Computed values

Formula; Symmetry; Case; Functional; Remark; Result
Ni3Zn2Ga; P4/mmm; -; PBE; -; bulk modulus 148 GPa
Ge3 Ni1 Pt2 Ti3; I-4m2, tetragonal; -; PBE; -; bulk modulus 148 GPa
(1 1 0) B2 CoFe surface; -; 11.9-Å-thick slab; PBEsol; -; magnetic moment 2.24 μB/atom
copper germanium selenide; Cc, monoclinic; -; r²SCAN; -; shortest distance between two atoms 2.374 Å
(0 1 0) Ag1 Ga1 Se1 Te1 surface; Cc, monoclinic; 12.9-Å-thick slab; HSE06@PBE; -; calculated smallest direct gap 1.874 eV
Hf2 Se8 Sn1 Zr1; -; isolated sheet; PBE; doubtful: it includes the strain energy of another functional's geometry; formation energy -1.05 eV/atom
chromium trioxide; Ama2, orthorhombic; point defect V_O^0 (site 1 of 3), supercell of 32 atoms, under oxygen-rich conditions; LDA; doubtful: it includes the strain energy of another functional's geometry; formation energy 1.61 eV
(0 1 0) Ge1 Si1 Ti2 surface; C2/m, monoclinic; 9.1-Å-thick slab; r²SCAN; -; work function 4.14 eV